Simulation summary

Within PBEsol, Zr substituting for La in La2Cu2O5 in P42/m (1 in 8) is found to have an electronic density of states near the Fermi level (within about 0.4 eV) of 0.365 states/eV per atom.
Within HSE12s, a neutral H interstitial in MnPd14Ga in P4/mmm (32-atom cell) is found to have an electronic density of states near the Fermi level (within about 0.4 eV) of 0.418 states/eV per atom, a spin polarization near E_F of -44.10 %, a net spin magnetisation per cell of 16.71 Bohr magnetons and a largest single-site spin moment (m_max) of 4.537 Bohr magnetons.
Ag₂AlTe₃ in Cc was studied in mBEEF, where its electronic density of states near the Fermi level (within about 0.4 eV) equals 0.455 states/eV per atom.
Cd substituting for Ga (CdGa) in niobium gallium carbide in R-3m (site fraction 1/7) was studied in r2SCAN, where its electronic density of states near the Fermi level (within about 0.4 eV) equals 0.428 states/eV per atom.
Within r²SCAN+D3(BJ), a neutral Zr-site vacancy (VZr) (site 1 of 2) in Hf₂Zr₂NbS₁₀ in P3m1 (supercell size: 45 atoms) (remark: doubtful: the cells may differ in a second way, such as a distortion that only some of them made, so their differences needn't come from the stated change) is found to have an electronic density of states near the Fermi level (within about 0.4 eV) of 0.111 states/eV per atom.
Within PBEsol, a neutral Pd interstitial (Pdᵢ) in BaPdSbO₆ in P312 (supercell size: 27 atoms) is found to have an electronic density of states near the Fermi level (within about 0.4 eV) of 0.109 states/eV per atom.
HfTaW₂Si₄C₈ in Cm was studied in r2SCAN, where its electronic density of states near the Fermi level (within about 0.4 eV) equals 0.298 states/eV per atom.
Within HSE06, CaY₂HfP₄ in P2/m is found to have an electronic density of states near the Fermi level (within about 0.4 eV) of 0.093 states/eV per atom.
Sb substituting for P (SbP) (site 2 of 2) in zirconium monophosphide in R3m (site fraction 1/14) was studied in PBEsol, where its electronic density of states near the Fermi level (within about 0.4 eV) equals 0.329 states/eV per atom.
Within r²SCAN+SOC, a neutral Zn-site vacancy (VZn) in Pd₆ZnBi in P4/mmm (supercell size: 32 atoms) is found to have an electronic density of states near the Fermi level (within about 0.4 eV) of 0.712 states/eV per atom.
Pt substituting for Fe (PtFe) in FeNi₅ in Amm2 (site fraction 1/6) was studied in r2SCAN, where its electronic density of states near the Fermi level (within about 0.4 eV) equals 1.046 states/eV per atom, its spin polarization near E_F equals -71.59 %, its net spin magnetisation per cell equals 36.19 Bohr magnetons and its largest single-site spin moment (m_max) equals 3.096 Bohr magnetons.
Within r²SCAN+rVV10, neutral Ti on the Al site (TiAl) in TiAlTa₂C₄ in P2/m (supercell size: 32 atoms) is found to have an electronic density of states near the Fermi level (within about 0.4 eV) of 0.229 states/eV per atom.
Mo substituting for Ti in Ti3AuH3 in Pm-3n (1 in 12) was studied in r²SCAN+D3(BJ)-ATM, where its electronic density of states near the Fermi level (within about 0.4 eV) equals 0.512 states/eV per atom.
Within SG4, L12 AuCu3 in Pm-3m is found to have an electronic density of states near the Fermi level (within about 0.4 eV) of 0.289 states/eV per atom.
Within HISS, Al4Hf2ZrC6 in R-3m is found to have an electronic density of states near the Fermi level (within about 0.4 eV) of 0.082 states/eV per atom.
Within HSEsol, SnSb₃ in Pmm2 (remark: doubtful: the cell may not be fully relaxed) is found to have an electronic density of states near the Fermi level (within about 0.4 eV) of 0.418 states/eV per atom.
Within optB86b-vdW, Ti₃Cu₂In₃ in P-62m is found to have an electronic density of states near the Fermi level (within about 0.4 eV) of 0.830 states/eV per atom, a spin polarization near E_F of -5.82 % and a largest single-site spin moment (m_max) of 0.147 Bohr magnetons.
Ga substituting for Co (GaCo) in Co₂HfSi₂ in I4/mmm (site fraction 1/10) was studied in PBEsol, where its electronic density of states near the Fermi level (within about 0.4 eV) equals 0.557 states/eV per atom.
Within BEEF-vdW, a neutral Hf-on-Ti antisite (site 2 of 2) in HfTi2N3 in P-1 (24-atom cell) is found to have an electronic density of states near the Fermi level (within about 0.4 eV) of 0.418 states/eV per atom.
Ti₂CuSn in P4/mmm was studied in r²SCAN+SOC, where its electronic density of states near the Fermi level (within about 0.4 eV) equals 0.952 states/eV per atom.
S substituting for Se (next to 1 Mg and 3 Sc) in MgYSc4Se8 in R3m (1 in 16) was studied in PBEsol, where its electronic density of states near the Fermi level (within about 0.4 eV) equals 0.475 states/eV per atom.
A neutral Mn-site vacancy (VMn) in Ta₂Mn₃Ge in R-3m (supercell size: 24 atoms) was studied in HSE06, where its electronic density of states near the Fermi level (within about 0.4 eV) equals 0.578 states/eV per atom, its spin polarization near E_F equals 8.60 %, its net spin magnetisation per cell equals 25.8 Bohr magnetons and its largest single-site spin moment (m_max) equals 3.508 Bohr magnetons.
Within HSE06, Hf substituting for Er (HfEr) in ErMn₂Si₂ in I4/mmm (site fraction 1/5) (remark: doubtful: the cells may be in different spin or electronic states, so their differences needn't come from the stated change) is found to have an electronic density of states near the Fermi level (within about 0.4 eV) of 0.402 states/eV per atom, a spin polarization near E_F of -16.78 %, a net spin magnetisation per cell of 36.09 Bohr magnetons and a largest single-site spin moment (m_max) of 2.914 Bohr magnetons.
Co substituting for Fe (CoFe) (8-fold site) in Fe₃Ni in P2/m (16.7% Co-doped) was studied in WC, where its electronic density of states near the Fermi level (within about 0.4 eV) equals 0.979 states/eV per atom, its spin polarization near E_F equals -45.79 %, its net spin magnetisation per cell equals 15.96 Bohr magnetons and its largest single-site spin moment (m_max) equals 2.612 Bohr magnetons.
Pd3Au2In2Sn in R3m was studied in r2SCAN, where its electronic density of states near the Fermi level (within about 0.4 eV) equals 0.353 states/eV per atom.
Within PBEsol, Ti₂NAs in R3m is found to have an electronic density of states near the Fermi level (within about 0.4 eV) of 0.307 states/eV per atom.
A neutral Sr vacancy in SrRuP in P4/nmm (24-atom cell) was studied in HSEsol, where its electronic density of states near the Fermi level (within about 0.4 eV) equals 0.408 states/eV per atom.
Ga substituting for Sn (GaSn) in Pd₆SnBi₂ in Cm (site fraction 1/4) was studied in optB88-vdW, where its electronic density of states near the Fermi level (within about 0.4 eV) equals 0.411 states/eV per atom.
Se substituting for O (6-fold site) in SrCu2O3 in Cmmm (1 in 18) was studied in vdW-DF, where its electronic density of states near the Fermi level (within about 0.4 eV) equals 0.311 states/eV per atom.
Within r2SCAN, Sc substituting for Ni in Ni2In3 in P-3m1 (16.7% Sc) is found to have an electronic density of states near the Fermi level (within about 0.4 eV) of 0.410 states/eV per atom.
WSnS₄ in Pmmn was studied in HSE06, where its electronic density of states near the Fermi level (within about 0.4 eV) equals 0.217 states/eV per atom.
Neutral Pd on the Cu site (PdCu) in RbPdCuF₅ in Imma (supercell size: 32 atoms) was studied in PBEsol, where its electronic density of states near the Fermi level (within about 0.4 eV) equals 0.342 states/eV per atom, its spin polarization near E_F equals -50.31 %, its net spin magnetisation per cell equals 0.431 Bohr magnetons and its largest single-site spin moment (m_max) equals 1.126 Bohr magnetons.